DFT results

amorphous Al78Ti22 oxide / r2SCAN with HSE06's shift (remark: a learned potential made the glass) / theoretical optical gap E$_{opt}$ from Tauc extrapolation: 4.449 eV / real part of the refractive index at 633 nm: 1.852
amorphous Hf83Ta17 oxide / r2SCAN with HSE06's shift (remark: a learned potential made the glass) / theoretical optical gap E$_{opt}$ from Tauc extrapolation: 5.069 eV / real part of the refractive index at 633 nm: 2.092
amorphous 71HfO$_{2}$·13.5Al$_{2}$O$_{3}$·11.6La$_{2}$O$_{3}$·3.9Lu$_{2}$O$_{3}$ / r2SCAN with HSE06's shift (remark: a learned potential made the glass) / theoretical optical gap E$_{opt}$ from Tauc extrapolation: 5.682 eV / real part of the refractive index at 633 nm: 1.981
amorphous Si95Ca5 oxynitride with 80% N / r2SCAN with HSE06's shift (remark: a learned potential made the glass) / theoretical optical gap E$_{opt}$ from Tauc extrapolation: 4.462 eV / real part of the refractive index at 633 nm: 1.957
amorphous Hf60Ti26Zr14 oxide / r2SCAN with HSE06's shift (remark: a learned potential made the glass) / theoretical optical gap E$_{opt}$ from Tauc extrapolation: 4.411 eV / real part of the refractive index at 633 nm: 2.153
amorphous 43.9Ta$_{2}$O$_{5}$·36.4MgO·7.6Al$_{2}$O$_{3}$·12.1SiO$_{2}$ / r2SCAN with HSE06's shift (remark: a learned potential made the glass) / theoretical optical gap E$_{opt}$ from Tauc extrapolation: 4.922 eV / real part of the refractive index at 633 nm: 1.917
amorphous 46.9In$_{2}$O$_{3}$·21.9SnO$_{2}$·21.9WO$_{3}$·9.4Ga$_{2}$O$_{3}$ / r2SCAN with HSE06's shift (remark: a learned potential made the glass) / theoretical optical gap E$_{opt}$ from Tauc extrapolation: 3.100 eV / real part of the refractive index at 633 nm: 2.080
amorphous Sn$_{11}$Ge$_{32}$Te$_{28}$Se$_{29}$ / r2SCAN with HSE06's shift (remark: a learned potential made the glass; this method failed a lab check: Tauc gap, between like materials) / theoretical optical gap E$_{opt}$ from Tauc extrapolation: 0.674 eV